Simulation summary

[HSE06] w-AlN with 12.5% Hf and 4.17% compensating vacancies on the cation sublattice, fully relaxed, single Al40Hf6N48 SQS (remark: the same calculation in r2SCAN+rVV10 missed its lab check): electromechanical coupling factor kt² = 17.0 %